{"formula": "WMo2ReS8", "sg": "Pmm2, orthorhombic", "xc": "LDA", "remark": "doubtful: it includes the strain energy of another functional's geometry", "ΔEf [eV/atom]": -0.93}